Within rev-vdW-DF2, the band of the Si-O stretch of OH bonded to Al and Si (one mode per cell) at the reacting site after the step Al-O-H* + HfCl4 → Al-O-HfCl3* + HCl (earlier: AlMe3 monomer binds at O-H and loses Me as CH4, then H2O replaces the grafted group's Me with OH, releasing CH4 (twice)) on α-cristobalite SiO2(101) with 4.9 single silanols per nm² (1.6 nm² cell) (remark: not checked against measurements; the product may have lower forms) is found to have an IR intensity per cell with the field normal to the surface of 60 km/mol.
Within rev-vdW-DF2, the band of the antisymmetric C-H stretch of CH3 bonded to N (3 modes per cell) at the reacting site after the step SiMe3(NMe2) → SiMe3* + NMe2* on half a monolayer of O in threefold-hollow sites on W(110), 2×1 (1.1 nm² cell) (remark: not checked against measurements; the product may have lower forms) is found to have an IR intensity per cell with the field normal to the surface of 5.8 km/mol.